Calculated properties

Formula  Space group  Functional  Result
Ag2MnSnS4  I-4  r²SCAN shifted to the HSE06 gap  calculated absorption edge offset above Eg 0.03 eV; photon energy hν at the 10 per micron onset of direct absorption 2.71 eV; direct optical absorption coefficient α at λ = 589 nm 5.1 per μm; ideal PCE at 0.5 μm absorber thickness (direct transitions only) 25.9 %
Te (tellurium)  #221  r²SCAN+rVV10  plasma frequency 10.93 eV; root-mean-square Fermi velocity 16.4 ×10⁵ m/s; figure of merit ρ0λ 6.79 ×10⁻¹⁶ Ω m²
rubidium neptunium vanadium sulfide Rb3Np3VS8  #166  r²SCAN+rVV10  effective density of states at the valence band edge at 300 K 3.1e+20 cm⁻³; energy separation to the next valence band of the same spin 0.00 eV; ΔE to VB top of opposite spin 1.69 eV
RbMnICl2  #11  HSE06  magnitude of the largest Mn magnetic moment within atomic spheres 4.33 Bohr magnetons
thallium samarium hafnium sulfide Tl3Sm3HfS8  #166  r²SCAN+rVV10  mean atomic volume 27.5 Å^3/atom
Cu4Ag2Au5  C2/m  r²SCAN  σ_abs/V for a small spherical nanoparticle in water at λ = 400–700 nm 31 μm²/μm³; σ_abs/V for a small spherical nanoparticle in water at λ = 700–1350 nm 1.2 μm²/μm³
intermetallic WPd4Ag  #47  r²SCAN  L* 83; redness (a*) 1; colour coordinate b* 0.00; metric chroma C*ab 1
C6H8N2O4  #14  r²SCAN+rVV10  bulk modulus (K) 12.5 GPa
intermetallic Ca2Au  #62  r²SCAN  L* 87; redness (a*) -2; colour coordinate b* 2; metric chroma C*ab 3
CaFe2O4  I41/amd  r²SCAN+U  average Ca Bader charge 1.56 e; average Fe Bader charge 1.91 e; average O Bader charge -1.35 e
titanium molybdenum silicide TiMoSi  #62  r²SCAN  interband part of Im ε(ω) at a photon energy of 0.5 eV 66; interband part of Im ε(ω) at a photon energy of 0.75 eV 41; interband part of Im ε(ω) at a photon energy of 1 eV 33; interband part of Im ε(ω) at a photon energy of 1.25 eV 28; interband part of Im ε(ω) at a photon energy of 1.5 eV 25; interband part of Im ε(ω) at a photon energy of 2 eV 28
intermetallic HfCrAl5  #123  r²SCAN  magnetic moment at the Hf site -0.06 Bohr magnetons; magnetic moment at the Cr site 2.63 Bohr magnetons